Simulation summary

## hexagonal VTaN2 [P-6m2], (0001)-plane biaxial strain: +2%
r²SCAN results
density of states within about 0.2 eV of the Fermi level: 0.077 states/eV per atom
energy relative to the unstrained cell: 18.59 meV/atom
mean in-plane stress, positive in tension: 14.82 GPa

## rhombohedral Mo4W2TaTi [R-3m], (0001)-plane biaxial strain: -1%
PBEsol results
density of states within about 0.2 eV of the Fermi level: 0.594 states/eV per atom
energy relative to the unstrained cell: 3.658 meV/atom
mean in-plane stress, positive in tension: -3.632 GPa

## orthorhombic NbTaAsP [Imm2], (001)-plane biaxial strain: -3%
PBEsol results
density of states within about 0.2 eV of the Fermi level: 0.150 states/eV per atom
mean Fermi velocity: 3.820 10⁵ m/s

## orthorhombic PbSiCSn [Pmm2]
PBE results
density of states within about 0.2 eV of the Fermi level: 0.293 states/eV per atom